{"formula": "CH occupying one S site in an unsupported 1T-phase ZrS2 monolayer", "xc": "HSE06", "remark": "such sites, shapes and spins missed their lab check", "net spin moment (charge +2) [μB]": 1, "net spin moment (charge +1) [μB]": 0.0, "net spin moment (charge 0) [μB]": 1, "net spin moment (charge -1) [μB]": 0.0}
{"formula": "cubic platinum", "sg": "Fm-3m", "case": "S at a vacancy trap site, vacancies in thermal equilibrium, S2 partial pressure of 1 bar, neglecting compound formation", "xc": "r2SCAN", "remark": "not checked against measurements; run without spin, though r2SCAN would give the crystal moments", "log10 of the solubility in S atoms per host atom (100 °C)": -11.3, "log10 of the solubility in S atoms per host atom (400 °C)": -7.9, "log10 of the solubility in S atoms per host atom (800 °C)": -6.3}
{"formula": "cubic rhodium aluminide", "sg": "Pm-3m", "case": "Os solute, rich limits from the elemental reference phases or the onset of spontaneous vacancy formation, neglecting secondary compound phases", "xc": "optB86b-vdW on r²SCAN geometries", "remark": "the same calculation in r2SCAN missed its lab check", "equilibrium activation energy of diffusion by Rh vacancies, from its most stable site (Rh-rich) [eV]": 6.19, "equilibrium activation energy of diffusion by Rh vacancies, from its most stable site (Al-rich) [eV]": 4.46}
{"formula": "α-cristobalite SiO2(101) with 4.9 single silanols per nm²", "case": "band of the bend of OH bonded to Si (mixed with the Si-O stretch of OH bonded to Si; motion of the slab's own bonds; one mode per cell) at the reacting site after the step Hf-O-H* + SiMe3(NMe2) → Hf-O-SiMe3* + HNMe2 (earlier: HfCl4 binds at O-H and loses Cl as HCl, then H2O replaces the grafted group's Cl with OH, releasing HCl (three times)), 1.6 nm² cell", "xc": "PBEsol", "remark": "not checked against measurements; another conformer than in r2SCAN+rVV10; a dipole slope is far from the other methods'; the product may have lower forms", "infrared intensity (per cell, field normal to the surface) [km/mol]": 28}